tetragonal Fe2As, neutral iron vacancy defect (12-fold site), periodic cell with 24 atoms; PBE; mean outward shift of the defect site's first shell of neighbours -0.063 Å; largest shift of a host atom 0.224 Å
HgZn4S5 (R3m); SevenNet-0 (machine-learned potential) (remark: without LO-TO splitting); highest zone-center phonon 304 cm-1